Calculated properties

Co3 Nb1 Ti4 (space group Pmmm) by DFT (r2SCAN) => shear modulus 67.8 GPa, Young's modulus 176 GPa, Poisson ratio 0.29, density 6.72 g/cm³, hydrostatic bulk modulus 142 GPa, universal anisotropy index 0.03